{"compound": "bimolecular oxidative-addition reaction between RhCl₃(g) and CH₄(g) producing RhH(CH₃)Cl₃(g)", "method": "ωB97X-D3(BJ)", "remark": "a species has a lower, rearranged form; a species is a high-lying triplet, not what would really form", "Hirshfeld charge on Rh in the product [e]": 0.48}